Simulation summary

Crystal; Symmetry; System; Functional; Remark; Result
AcFeH6Na; P3m1; neutral Ac monovacancy, 54-atom supercell; DSH; -; "theoretical widest gap near the Fermi level 4.449 eV; theoretical gap between filled and empty levels 4.449 eV; net spin moment of the cell 3 μB; largest spin moment on one atom 1.043 μB"
AlCoCuIr; F-43m; -; optPBE-vdW; doubtful: it includes the strain energy of another functional's geometry; energy of formation -0.27 eV per atom
AlCu4Sc5; P4/mmm; (101)-oriented surface, film 12.6 angstroms in thickness; LDA; doubtful; density of states within about 0.2 eV of the Fermi level 0.941 states/eV per atom
FrRhF6; R-3; -; r²SCAN; -; "theoretical widest gap near the Fermi level 2.321 eV; theoretical gap between filled and empty levels 0.244 eV"
ScAlO3 perovskite; Pnma; (100) surface, 10.4 Å film; LDA; doubtful: it includes the strain energy of another functional's geometry; surface energy 2.01 J/m²
Ni3Ta; P63/mmc; substitutional Nb impurity at the Ta site, site fraction 1/6; GGA-PBEsol; -; density of states within about 0.4 eV of the Fermi level 0.533 states/eV per atom
AgCu7; I4/mmm; -; HSE; doubtful: it includes the strain energy of another functional's geometry; energy of formation 0.05 eV per atom
NaLiTe; P4/nmm; -; HSE; -; theoretical band gap 3.13 eV
Ca2Pd4Ge3Si; P-4m2; neutral Pd vacancy (site 3 of 3), 30-atom cell, from the pure elements; r²SCAN; -; defect formation energy 1.45 eV
Ag3BaCaO6Sr; Cm; -; r²SCAN; -; density of states within about 0.4 eV of the Fermi level 0.156 states/eV per atom
BiO4Ta; P-1; substitutional Lu impurity at the Bi site (site 2 of 2), site fraction 1/4; HSE; -; substitution energy -6.31 eV
AlFe2Zn; P4/mmm; -; r²SCAN; -; "density of states within about 0.4 eV of the Fermi level 0.537 states/eV per atom; spin polarisation near the Fermi level -38.94 %; largest spin moment on one atom 2.651 μB"